Computed values

Task: estimate the r2SCAN meta-GGA result for K2Na2OSe [P4mm] (+1.6% biaxial strain in the (100) plane) (remark: without LO-TO splitting).
Answer: top zone-centre optical mode 256 cm⁻¹

Task: estimate the DFT (PBEsol) result for Hf4VRu [#123] (remark: not the ground state).
Answer: C13 95.35 GPa, C33 170.1 GPa, C44 41.21 GPa, maximum spin magnetic moment on a single atom 1.548 μ_B, isotropically averaged Drude plasma energy 4.102 eV and Drude plasma frequency for light polarized in the basal plane 4.631 eV

Q: What does PET-OMat-S (machine-learned potential) give for Li2YBiTe4 [#10]?
A: The heat of formation is -0.91 eV atom⁻¹.

Task: estimate the r²SCAN+SOC result for YRuGa [#189] (on the lattice of ScRuGa).
Answer: computed energy band gap 0.00 eV